gaseous MoCl4(thf)2⁻, anion of: tetrachlorobis(tetrahydrofuran)molybdenum by ωB97M-V//ωB97X-D3(BJ) => ground-state spin multiplicity 4